Relaxed structures from a DFT study of CH2NH2 adsorbed on Al/Ru-terminated RuAl(110)

They can include metastable forms and reference structures, such as a clean host or a free molecule. Learned potentials proposed many of the starting structures, and made any amorphous part.

A slab (Al32CH4NRu32), relaxed in rev-vdW-DF2 with the first 32 atoms held:
70
Lattice="10.3674 0 0 -3.4558 9.7744 0 0 0 22.5" pbc="T T F"
Ru 0.864 1.222 6
Al 3.456 1.222 6
Ru 6.048 1.222 6
Al 8.639 1.222 6
Al 0 3.665 6
Ru 2.592 3.665 6
Al 5.184 3.665 6
Ru 7.776 3.665 6
Ru -0.864 6.109 6
Al 1.728 6.109 6
Ru 4.32 6.109 6
Al 6.912 6.109 6
Al -1.728 8.553 6
Ru 0.864 8.553 6
Al 3.456 8.553 6
Ru 6.048 8.553 6
Al 0 0 8.116
Ru 2.592 0 8.116
Al 5.184 0 8.116
Ru 7.776 0 8.116
Ru -0.864 2.444 8.116
Al 1.728 2.444 8.116
Ru 4.32 2.444 8.116
Al 6.912 2.444 8.116
Al -1.728 4.887 8.116
Ru 0.864 4.887 8.116
Al 3.456 4.887 8.116
Ru 6.048 4.887 8.116
Ru -2.592 7.331 8.116
Al 0 7.331 8.116
Ru 2.592 7.331 8.116
Al 5.184 7.331 8.116
Ru 0.86 1.232 10.214
Al 3.461 1.219 10.206
Ru 6.06 1.213 10.207
Al 0.006 3.674 10.191
Ru 2.593 3.665 10.209
Al 5.182 3.665 10.21
Ru 7.786 3.665 10.215
Ru -0.865 6.11 10.209
Al 1.724 6.104 10.212
Ru 4.312 6.11 10.212
Al 6.907 6.113 10.206
Ru 0.867 8.546 10.213
Al -1.728 8.551 10.21
Al 3.455 8.552 10.228
Ru 6.035 8.562 10.206
Al 8.643 1.227 10.275
Al 1.727 2.433 12.335
Ru 4.309 2.433 12.297
Al 6.869 2.479 12.275
Ru 0.839 4.852 12.296
Al 3.441 4.878 12.341
Ru 6.037 4.91 12.295
Al 8.629 4.884 12.335
Al -0.005 7.314 12.341
Ru 2.575 7.308 12.307
Ru 7.768 7.318 12.297
Al 5.168 7.352 12.333
Al -3.409 9.748 12.275
Ru -0.84 9.772 12.295
Al 1.752 9.767 12.334
Ru 7.791 0.022 12.416
Ru 9.482 2.416 12.476
C 9.001 1.738 14.445
N 8.151 0.525 14.502
H -0.409 1.545 14.949
H 8.488 2.573 14.943
H 7.26 0.69 14.979
H 5.16 9.517 14.97

A slab (Al32CH4NRu32), relaxed in rev-vdW-DF2 with the first 32 atoms held:
70
Lattice="10.3674 0 0 -3.4558 9.7744 0 0 0 22.5" pbc="T T F"
Ru 0.864 1.222 6
Al 3.456 1.222 6
Ru 6.048 1.222 6
Al 8.639 1.222 6
Al 0 3.665 6
Ru 2.592 3.665 6
Al 5.184 3.665 6
Ru 7.776 3.665 6
Ru -0.864 6.109 6
Al 1.728 6.109 6
Ru 4.32 6.109 6
Al 6.912 6.109 6
Al -1.728 8.553 6
Ru 0.864 8.553 6
Al 3.456 8.553 6
Ru 6.048 8.553 6
Al 0 0 8.116
Ru 2.592 0 8.116
Al 5.184 0 8.116
Ru 7.776 0 8.116
Ru -0.864 2.444 8.116
Al 1.728 2.444 8.116
Ru 4.32 2.444 8.116
Al 6.912 2.444 8.116
Al -1.728 4.887 8.116
Ru 0.864 4.887 8.116
Al 3.456 4.887 8.116
Ru 6.048 4.887 8.116
Ru -2.592 7.331 8.116
Al 0 7.331 8.116
Ru 2.592 7.331 8.116
Al 5.184 7.331 8.116
Ru 0.876 1.213 10.204
Al 3.48 1.239 10.245
Ru 6.046 1.222 10.21
Al 8.652 1.222 10.211
Al -0.003 3.659 10.207
Ru 2.59 3.659 10.2
Ru 7.774 3.675 10.2
Ru -0.87 6.106 10.21
Al 1.724 6.117 10.211
Ru 4.328 6.108 10.2
Al 6.904 6.102 10.233
Al -1.73 8.547 10.22
Al 3.451 8.548 10.208
Ru 0.857 8.561 10.212
Ru 6.047 8.552 10.211
Al 5.179 3.66 10.254
Al 6.98 2.398 12.248
Al 0.004 0.003 12.343
Ru 2.585 0.009 12.299
Al 5.179 0.019 12.337
Ru -0.835 2.448 12.304
Al 1.751 2.458 12.322
Ru 0.825 4.89 12.29
Al 3.392 4.927 12.25
Al 8.598 4.88 12.341
Al -0.015 7.34 12.346
Al 5.18 7.298 12.348
Ru 7.765 7.332 12.304
Ru 2.579 7.355 12.304
Ru 4.331 9.741 12.295
Ru 6 4.862 12.406
Ru 4.37 2.465 12.507
C 5.609 3.357 14.118
H 5.827 4.473 14.333
H 6.393 2.77 14.618
N 4.303 2.957 14.6
H 3.674 3.711 14.887
H 4.295 2.182 15.265

A slab (Al32CH4NRu32), relaxed in rev-vdW-DF2 with the first 32 atoms held:
70
Lattice="10.3674 0 0 -3.4558 9.7744 0 0 0 22.5" pbc="T T F"
Ru 0.864 1.222 6
Al 3.456 1.222 6
Ru 6.048 1.222 6
Al 8.639 1.222 6
Al 0 3.665 6
Ru 2.592 3.665 6
Al 5.184 3.665 6
Ru 7.776 3.665 6
Ru -0.864 6.109 6
Al 1.728 6.109 6
Ru 4.32 6.109 6
Al 6.912 6.109 6
Al -1.728 8.553 6
Ru 0.864 8.553 6
Al 3.456 8.553 6
Ru 6.048 8.553 6
Al 0 0 8.116
Ru 2.592 0 8.116
Al 5.184 0 8.116
Ru 7.776 0 8.116
Ru -0.864 2.444 8.116
Al 1.728 2.444 8.116
Ru 4.32 2.444 8.116
Al 6.912 2.444 8.116
Al -1.728 4.887 8.116
Ru 0.864 4.887 8.116
Al 3.456 4.887 8.116
Ru 6.048 4.887 8.116
Ru -2.592 7.331 8.116
Al 0 7.331 8.116
Ru 2.592 7.331 8.116
Al 5.184 7.331 8.116
Ru 0.871 1.23 10.24
Al 3.462 1.222 10.203
Ru 6.049 1.225 10.202
Al 8.644 1.22 10.193
Al -0.009 3.658 10.247
Ru 2.581 3.654 10.236
Al 5.177 3.676 10.197
Ru 7.768 3.665 10.2
Ru -0.86 6.106 10.2
Al 1.726 6.102 10.22
Ru 4.315 6.117 10.214
Al 6.906 6.116 10.211
Al -1.734 8.546 10.198
Ru 0.866 8.552 10.208
Al 3.457 8.56 10.221
Ru 6.047 8.555 10.21
Al 0.016 0.014 12.326
Ru 7.813 0.056 12.303
Ru 4.385 2.44 12.278
Al 6.94 2.472 12.331
Al 3.406 4.89 12.33
Ru 6.004 4.898 12.296
Al 8.561 4.929 12.279
Al 0.005 7.282 12.346
Ru 2.586 7.338 12.304
Ru 7.764 7.355 12.3
Ru -0.809 9.706 12.27
Al 1.775 9.773 12.343
Al 1.83 2.366 12.41
Ru -0.853 2.488 12.418
Ru 0.79 4.865 12.376
Al 5.165 7.359 12.355
C 0.223 3.401 14.04
H 0.563 4.518 14.208
N 1.414 2.569 14.422
H -0.589 3.335 14.789
H 1.134 1.692 14.876
H 2.087 3.064 15.023

A slab (Al32CH4NRu32), relaxed in rev-vdW-DF2 with the first 32 atoms held:
70
Lattice="10.3674 0 0 -3.4558 9.7744 0 0 0 22.5" pbc="T T F"
Ru 0.864 1.222 6
Al 3.456 1.222 6
Ru 6.048 1.222 6
Al 8.639 1.222 6
Al 0 3.665 6
Ru 2.592 3.665 6
Al 5.184 3.665 6
Ru 7.776 3.665 6
Ru -0.864 6.109 6
Al 1.728 6.109 6
Ru 4.32 6.109 6
Al 6.912 6.109 6
Al -1.728 8.553 6
Ru 0.864 8.553 6
Al 3.456 8.553 6
Ru 6.048 8.553 6
Al 0 0 8.116
Ru 2.592 0 8.116
Al 5.184 0 8.116
Ru 7.776 0 8.116
Ru -0.864 2.444 8.116
Al 1.728 2.444 8.116
Ru 4.32 2.444 8.116
Al 6.912 2.444 8.116
Al -1.728 4.887 8.116
Ru 0.864 4.887 8.116
Al 3.456 4.887 8.116
Ru 6.048 4.887 8.116
Ru -2.592 7.331 8.116
Al 0 7.331 8.116
Ru 2.592 7.331 8.116
Al 5.184 7.331 8.116
Ru 0.847 1.23 10.206
Al 3.443 1.207 10.214
Ru 6.044 1.227 10.216
Al 8.624 1.192 10.239
Al 0.013 3.683 10.213
Ru 2.603 3.657 10.206
Al 5.194 3.681 10.214
Ru 7.793 3.661 10.198
Ru -0.878 6.119 10.206
Al 1.713 6.092 10.219
Ru 4.3 6.114 10.203
Al 6.898 6.094 10.214
Ru 0.88 8.543 10.202
Al -1.718 8.57 10.21
Al 3.474 8.581 10.244
Ru 6.05 8.551 10.222
Al 0 0.012 12.32
Al 5.173 0.001 12.299
Al 1.725 2.438 12.338
Ru 4.313 2.444 12.287
Ru -0.865 2.464 12.273
Al 6.905 2.451 12.295
Ru 0.857 4.879 12.324
Al 3.455 4.88 12.339
Ru 6.045 4.884 12.322
Al 8.63 4.893 12.339
Ru -2.57 7.334 12.283
Al 0.014 7.329 12.336
Ru 2.588 7.31 12.277
Al 5.209 7.316 12.299
Ru -0.867 9.769 12.319
Ru 4.324 9.735 12.613
C 4.236 8.824 14.543
N 7.661 0.464 14.69
H 3.314 8.32 14.853
H 5.137 8.355 14.949
H 6.793 0.894 15.011
H 8.492 0.928 15.059

A slab (Al32CH4NRu32), relaxed in rev-vdW-DF2 with the first 32 atoms held:
70
Lattice="10.3674 0 0 -3.4558 9.7744 0 0 0 22.5" pbc="T T F"
Ru 0.864 1.222 6
Al 3.456 1.222 6
Ru 6.048 1.222 6
Al 8.639 1.222 6
Al 0 3.665 6
Ru 2.592 3.665 6
Al 5.184 3.665 6
Ru 7.776 3.665 6
Ru -0.864 6.109 6
Al 1.728 6.109 6
Ru 4.32 6.109 6
Al 6.912 6.109 6
Al -1.728 8.553 6
Ru 0.864 8.553 6
Al 3.456 8.553 6
Ru 6.048 8.553 6
Al 0 0 8.116
Ru 2.592 0 8.116
Al 5.184 0 8.116
Ru 7.776 0 8.116
Ru -0.864 2.444 8.116
Al 1.728 2.444 8.116
Ru 4.32 2.444 8.116
Al 6.912 2.444 8.116
Al -1.728 4.887 8.116
Ru 0.864 4.887 8.116
Al 3.456 4.887 8.116
Ru 6.048 4.887 8.116
Ru -2.592 7.331 8.116
Al 0 7.331 8.116
Ru 2.592 7.331 8.116
Al 5.184 7.331 8.116
Ru 0.863 1.227 10.2
Al 3.46 1.217 10.194
Ru 6.046 1.221 10.21
Al 8.633 1.222 10.211
Al -0.01 3.667 10.197
Ru 2.591 3.661 10.202
Al 5.179 3.661 10.221
Ru 7.769 3.665 10.214
Ru -0.857 6.122 10.236
Al 1.73 6.102 10.203
Ru 4.322 6.106 10.208
Al 6.919 6.11 10.22
Ru 0.86 8.542 10.241
Ru 6.055 8.547 10.2
Al -1.722 8.562 10.247
Al 3.462 8.56 10.197
Ru 7.753 0 12.3
Al 10.307 0.056 12.279
Al 1.716 2.404 12.331
Ru 4.285 2.388 12.304
Ru 9.484 2.478 12.297
Ru 0.894 4.824 12.279
Al 3.477 4.841 12.343
Al -1.743 4.929 12.33
Ru 6.043 4.887 12.304
Ru 2.679 7.3 12.269
Al 5.236 7.34 12.347
Al 1.725 9.753 12.325
Al 6.884 2.449 12.355
Al 0.112 7.257 12.41
Ru -2.591 7.404 12.376
Ru -0.897 9.745 12.417
C -1.403 8.429 14.04
H -2.344 7.74 14.21
N -0.222 7.584 14.422
H -1.61 9.217 14.788
H 0.512 8.14 14.877
H -0.465 6.785 15.024
